The complex formed by a native carbon interstitial and a native carbon interstitial in cubic diamond (C) (charge 0, C1 symmetry, local vibrational mode: the 4th highest of 5 found about its light atoms, mainly a stretch of C-C) was studied in DFT (r2SCAN) (remark: the defect has a further local mode, which wasn't calculated), where its share of the mode's kinetic energy on the defect's C with the longer distance to its nearest C equals 0.49, its squared amplitude of the mode's normalized mass-weighted eigenvector on one C atom 1.38 Å from the defect's C equals 0.46 and its θ from a ⟨100⟩ direction, displacement of the defect's C with the longer separation from its nearest C equals 20 deg.
A Hf atom (bonded to 5 O at 2.03 to 2.22 Å and 1 N at 2.34 Å; bonded to the added N; 0.4 Å into the amorphous HfO2 from the interface) at an O vacancy with added N (charge +1; 0.2 Å into the amorphous HfO2 from the interface) in a stack of amorphous HfO2 on amorphous InGaZn4O7 was studied in r2SCAN ΔSCF on HSE06 geometries (remark: atoms' shifts narrowly missed their lab check; one small model of the interface; the frozen core made Hf's shifts 21% too large in test molecules), where its Hf 4f BE shift (reference: mean peak position inside the amorphous HfO2, defect absent) equals 0.14 eV.
Within r2SCAN on r2SCAN+rVV10 geometries, a surface Hf atom (bonded to 5 F and 3 O, and to N of the adsorbate; 1.6 Å below the adsorbate-free surface's top heavy atom) beside intact adsorbed N2H4 on fluorinated (-111) face of monoclinic-phase HfO2 carrying 18.3 fluorine atoms per square nanometer (surface coverage 0.76 nm⁻²) (remark: the surface is metastable, as it has a lower form; a bond of the surface opens) is found to have a Q_Bader of Hf (ground state) of 2.75 e and an atoms-in-molecules (AIM) charge on Hf with the core vacancy present and its charge counted of 2.92 e.
An O atom (bonded to 2 In and 2 Ga at 1.87 to 2.59 Å) in amorphous In-Ga-Zn-O (In:Ga:Zn = 2:3:1) (quenched structure 3, no defects) was studied in DFT (r2SCAN) (remark: such values missed their lab check; a learned potential made the glass), where its ¹⁷O C_Q equals 3.86 MHz and its asymmetry η_Q of the quadrupole coupling tensor equals 0.67.